Computed values

Calculations on HfCl4 adsorbed on a full inhibitor layer of butanethiol (bound by BuSH → C4H9S* + ½ H2; 5.9 per nm²) on bare Cu(100) (1.01 nm² cell) with rev-vdW-DF2//r2SCAN+rVV10 (remark: not checked against measurements) yield a molecular adsorption energy, E(surface + molecule) − E(surface) − E(molecule) of -0.29 eV. With r2SCAN+rVV10, we obtain for H2O adsorbed on a full inhibitor layer of trimethylamine (bound by NMe3 → C3H8N* + ½ H2; 3.2 per nm²) on bare (0001) face of ruthenium (1.57 nm² of surface per supercell) (remark: includes a rearrangement of the surface) a shortest hydrogen–ruthenium distance, from the molecule to the surface of 2.63 Å and a net molecular charge in the adsorbed state (Bader partitioning) of -0.09 e. With ωB97M-V//r2SCAN+rVV10, we obtain for the reaction MoO2Cl2 → MoO2Cl* + Cl* at a full inhibitor layer of (dimethylamino)trimethylsilane (bound by SiMe3(NMe2) + H* → SiC3H9* + C2H7N; 3.1 per nm²) on hydroxylated monoclinic HfO2(-111), with 2.3 terminal OH and 2.3 bridging OH per nm² (1.31 nm² cell) (remark: not checked against measurements; in the adsorbed product the ligand only bridges to the surface) a ΔEr for forming the adsorbed products from the non-interacting reactants of -0.92 eV. Calculations on bis(ethylcyclopentadienyl)ruthenium adsorbed on a full inhibitor layer of butylphosphonic acid (bound by BuPO3H2 + OH* → PC4H10O3* + H2O; 3.4 per nm²), less one molecule per cell, on OH-terminated a-MoO₃ (4.1 OH/nm²) as a model for molybdenum native oxide (10 Pa gas pressure, 1.46 nm² cell) with transition-state theory on HSE06-D3(BJ)//r2SCAN+rVV10 (remark: not checked against measurements; its electronic state is in doubt; may be too low, as electrons probably enter the slab's coarsely sampled conduction band; one patch of a glass that a learned potential made; the reference layer relaxed to a lower form; with estimated vibrations) yield a log₁₀ of the equilibrium fractional surface coverage of the undissociated molecule at 250 °C, reactions excluded of -6.2. Calculations on the reaction O-H* + Ru(EtCp)(NC4H4) → O-Ru(EtCp)* + pyrrole (Ru(EtCp)(NC4H4) = (ethylcyclopentadienyl)(pyrrolyl)ruthenium) at a full inhibitor layer of (dimethylamino)trimethylsilane (bound by SiMe3(NMe2) + H* → SiC3H9* + C2H7N; 2.8 per nm²) on amorphous SiO2 with 4.1 OH per nm² (1.45 nm² cell, gas at 10 Pa) with transition-state theory on optB88-vdW//r2SCAN+rVV10 (remark: not checked against measurements; one patch of a glass that a learned potential made; the slab has a lower form; with estimated vibrations) yield a log10(r_net / s⁻¹) per site at 150 °C, competing reactions neglected of -7.4, a log10(r_net / s⁻¹) per site at 250 °C, competing reactions neglected of -5.3 and a log10(r_net / s⁻¹) per site at 350 °C, competing reactions neglected of -3.9. Calculations on the reaction C4H11O3Si* + H2 → Si(nBu)(OH)3 + H* at a full inhibitor layer of butyltrihydroxysilane (bound by Si(nBu)(OH)3 → SiC4H11O3* + ½ H2; 5.4 per nm²) on bare (110) face of tungsten (1.48 nm² of surface per supercell) with rev-vdW-DF2//r2SCAN+rVV10 (remark: r2SCAN+rVV10 missed its lab check on layers' densities and losses; a higher saddle may lie on the way) yield a transition-state energy referenced to the reactants at infinite separation of 1.49 eV and a largest Ea from a path minimum of 1.53 eV. With r2SCAN+rVV10, we obtain for the reaction MoOCl3* + H2 → MoHCl3(OH)* on amorphous WO3 with 4.1 OH per nm² (a model of tungsten's native oxide), carrying the product of O-H* + MoOCl4 → O-MoOCl3* + HCl (1.46 nm² cell) (remark: one patch of a glass that a learned potential made; the precursor's own reaction is doubtful) an atoms-in-molecules (AIM) charge of the reacting Mo atom at the transition state of 2.47 e and an atoms-in-molecules (AIM) charge of the reacting O atom at the transition state of -0.75 e. With r2SCAN+rVV10, we obtain for the reaction [O]* + MoOF4 → F* + [O]MoOF3* at a full inhibitor layer of acetic acid (bound by AcOH → C2H3O* + O* + ½ H2; 3.9 per nm²) on bare (110) face of molybdenum (1.54 nm² of surface per supercell) (remark: not checked against measurements) a ΔEr for forming the adsorbed products from the non-interacting reactants of -2.25 eV. Calculations on H2 adsorbed on a full inhibitor layer of acetylacetone (enol) (bound by Hacac → C5H7O2* + H*; 2.6 per nm²) on clean (001) surface of C54-TiSi₂ (10 Pa gas pressure, 1.57 nm² cell) with transition-state theory on r2SCAN+rVV10 (remark: this method missed its lab check on layers' densities and losses; the slab has a lower form) yield a log₁₀ of the equilibrium fractional surface coverage of the undissociated molecule at 250 °C, reactions excluded of -7.0. With r2SCAN+rVV10, we obtain for the reaction TiI4 → TiI3* + I* at a full inhibitor layer of aniline (bound by aniline → C6H6N* + ½ H2; 4.5 per nm²) on bare (100) face of TiN (1.78 nm² of surface per supercell) (remark: not checked against measurements; an unconfirmed saddle) a transition-state energy referenced to the reactants at infinite separation of 1.38 eV, an ETS − EIS, with the adsorbed state as initial state (IS) of 1.91 eV and a change in transition-state energy due to the inhibitor (inhibited − uninhibited, most favorable site on each) of 5.12 eV. Calculations on the reaction Ge-H* + Hf(NEtMe)4 → Ge-Hf(NEtMe)3* + HNEtMe (Hf(NEtMe)4 = tetrakis(ethylmethylamido)hafnium) on Si₀.₅Ge₀.₅(100)-(2×1) with the dangling bond of each dimer atom saturated by one H (10 Pa gas pressure, 1.22 nm² cell) with transition-state theory on HSE06-D3(BJ)//r2SCAN+rVV10 (remark: r2SCAN+rVV10 missed its lab check on sticking probabilities; crowded by its periodic images; one random arrangement of the alloy) yield a log10(r_net / s⁻¹) per site at 150 °C, competing reactions neglected of 4.0, a log10(r_net / s⁻¹) per site at 250 °C, competing reactions neglected of 3.2, a log10(r_net / s⁻¹) per site at 350 °C, competing reactions neglected of 2.4 and a log10(r_net / s⁻¹) per site at 450 °C, competing reactions neglected of 1.7. With transition-state theory on HSE06-D3(BJ)//r2SCAN+rVV10, we obtain for the reaction MoOCl4 → MoOCl4 (which only trades Cl with the surface, and is left with no bond to it) on Cl-capped silicon (100)-(2×1) surface, one Cl on each atom of the dimers (10 Pa gas pressure, 1.18 nm² cell) (remark: r2SCAN+rVV10 missed its lab check on sticking probabilities; a product has no bond to the surface, and might desorb; the saddle covers only part of the step) a log kb (base 10, backward reaction, s⁻¹) at 250 °C of 2.8. With optB88-vdW//r2SCAN+rVV10, we obtain for the reaction Si(nPr)(OMe)3 → Si(nPr)(OMe)2* + OMe* (Si(nPr)(OMe)3 = trimethoxy(propyl)silane) on native oxide of Co metal (wurtzite CoO(0001) model, 5.7 bridging OH groups per nm²) (1.40 nm² of surface per supercell) (remark: r2SCAN+rVV10 missed its lab check on barriers; a higher saddle may lie on the way; a lower path may exist; this method nearly closes the oxide's gap) a transition-state energy referenced to the reactants at infinite separation of -0.74 eV. With r2SCAN+rVV10, we obtain for the reaction Mo(PhEt)* + H2 → Mo(H2)* + PhEt (with the co-reactant's H-H bond parted) on hydroxylated monoclinic ZrO2(-111), with 4.5 bridging OH per nm², carrying the product of Mo(PhEt)2 → Mo(PhEt)* + PhEt (1.33 nm² of surface per supercell) (remark: not checked against measurements; the precursor's own reaction is doubtful) a ΔE_rxn (separated reactants → separated products) of 1.70 eV and an overall reaction energy, separated reactants to separated products (annealed surface) of 1.54 eV. With transition-state theory on r2SCAN+rVV10, we obtain for the reaction O-H* + SiMe2(C2H4CF3)(NMe2) → O-SiMe2(C2H4CF3)* + HNMe2 (SiMe2(C2H4CF3)(NMe2) = (dimethylamino)dimethyl(3,3,3-trifluoropropyl)silane) on amorphous Al2O3 with 7.2 OH per nm² (1.11 nm² cell, gas at 10 Pa) (remark: this method missed its lab check on sticking probabilities; a higher saddle may lie on the way; one patch of a glass that a learned potential made; the saddle covers only part of the step; the slab has a lower form) a log kb (base 10, backward reaction, s⁻¹) at 250 °C of -3.5. Calculations on the reaction Ru(PhEt)(Et-chd·H)* + H2 → Ru(Et-chd·H)(H2)* + PhEt (with further changes of bonds) on β-Si3N4(0001) with 6.0 OH and 6.0 NH per nm², carrying the product of O-H* + Ru(PhEt)(Et-chd) → O-Ru(PhEt)(Et-chd·H)* (1.50 nm² of surface per supercell) with ωB97M-V//r2SCAN+rVV10 (remark: not checked against measurements; other bonds change too; the slab has a lower form) yield a ΔE_rxn (separated reactants → separated products) of 0.02 eV. Calculations on the reaction O-H* + Ru(tmm)(CO)3 → O-Ru(CO)3(tmm·H)* (Ru(tmm)(CO)3 = tricarbonyl(trimethylenemethane)ruthenium) on OH/H₂O-terminated GaN(0001), with OH on 3/4 and H₂O on 1/4 of the topmost Ga atoms (1.05 nm² of surface per supercell) with optB88-vdW//r2SCAN+rVV10 (remark: r2SCAN+rVV10 missed its lab check on barriers; other bonds change too; the polar slab has an unscreened field; the slab has a lower form) yield an ETS − EIS, with the adsorbed state as initial state (IS) of 1.28 eV and a transition-state energy referenced to the reactants at infinite separation of 0.67 eV. Calculations on HfCl4 adsorbed on a full inhibitor layer of (dimethylamino)trimethylsilane (bound by SiMe3(NMe2) + H* → SiC3H9* + C2H7N; 2.3 per nm²) on rutile SnO₂(110) with 4.7 nm⁻² terminal OH and 4.7 nm⁻² bridging OH (10 Pa gas pressure, 1.29 nm² cell) with transition-state theory on rev-vdW-DF2//r2SCAN+rVV10 (remark: not checked against measurements; sensitive to the slab's thickness; with estimated vibrations) yield a log₁₀ of the equilibrium fractional surface coverage of the undissociated molecule at 250 °C, reactions excluded of -11.0. Calculations on (1,3-cyclohexadiene)(p-cymene)ruthenium adsorbed on amorphous Ta₂O₅ surface with an OH density of 4.7 nm⁻² (1.27 nm² of surface per supercell) with transition-state theory on HSE06-D3(BJ)//r2SCAN+rVV10 (remark: not checked against measurements; one patch of a glass that a learned potential made; the slab has a lower form) yield an Arrhenius activation energy for molecular desorption (250 °C) of 1.59 eV, a log10[k_des,mol (s⁻¹)] at 150 °C of 0.1, a log10[k_des,mol (s⁻¹)] at 250 °C of 3.7, a log10[k_des,mol (s⁻¹)] at 350 °C of 6.2 and a log10[k_des,mol (s⁻¹)] at 450 °C of 7.9.